First-principles data

compound  space group  system  theory  ωp,intra [eV]
SrAlSi3  I4mm  wavelength: 300, thickness: 10  PBEsol, from the optical spectrum  6.50